Simulation summary

KNiNpS₃ (potassium nickel neptunium sulfide) (Cmcm) by r²SCAN -> calculated band gap 0.35 eV
Rb₄BeBr₆ (rubidium beryllium bromide) (Cm) by r2SCAN+rVV10 shifted to the HSE06 gap -> refractive index at 589 nm (at 25° from a) 1.68, refractive index at 589 nm (along b) 1.68, refractive index at 589 nm (at 56° from c) 1.69
Cu2ZnO3 (Pmmn) by r²SCAN -> formation energy -0.99 eV/atom
Mg₂Ga₂SeS₄ (P-3m1) by r2SCAN+rVV10 shifted to the HSE06 gap -> refractive index at 589 nm (across c) 2.43, refractive index at 589 nm (along c) 2.59
Ti-Cu-Ag-Zn compound TiCuAgZn (F-43m) by r²SCAN -> mean Bader basin volume (Ti) 10.6 Å³, mean Bader basin volume (Cu) 15.4 Å³, mean Bader basin volume (Ag) 18.9 Å³, mean Bader basin volume (Zn) 13.7 Å³
Pd-Pt-Al compound PdPt₉Al₂ (P4/mmm) by r²SCAN -> states at the Fermi level 0.85 per eV per atom
SrAm₂(PO₄)₂ (R-3m) by r²SCAN -> volume 12.9 Å³/atom
PdO2 (P-3m1) by HSE06 -> calculated band gap 2.46 eV
BaGeTeO₆ (P-6c2) by r²SCAN -> field gradient Vzz (Ba) -16.0 ×10²¹ V/m², field gradient's asymmetry (Ba) 0.00, quadrupole coupling size (Ba) 91.3 MHz, highest NQR line (Ba) 45.7 MHz, field gradient Vzz (Ge) 0.84 ×10²¹ V/m², field gradient's asymmetry (Ge) 0.00
Na₂MgSn₂S₆ (sodium magnesium tin sulfide) (C2/m), 119Sn Mössbauer parameters by r²SCAN -> isomer shift against CaSnO3 or SnO2 (Sn) 1.05 mm/s, quadrupole splitting (Sn) -0.28 mm/s, field gradient Vzz (Sn) 3.40 ×10²¹ V/m², field gradient's asymmetry (Sn) 0.07
Ag-Zn-Ga compound Ag₅ZnGa (P4/mmm) by r²SCAN -> permittivity at 633 nm (ε1) -20, permittivity at 633 nm (ε2) 6.0
Cs₂K₃TlCl₆ (cesium potassium thallium chloride) (C2/m) by r2SCAN shifted to the HSE06 gap with spin–orbit coupling -> onset of direct absorption at 1 per μm 4.94 eV, calculated onset above band gap 0.02 eV, onset of direct absorption at 10 per μm 5.03 eV, direct absorption at 589 nm 0.00 per μm, efficiency of an ideal solar cell 0.5 μm thick by direct absorption 0.0 %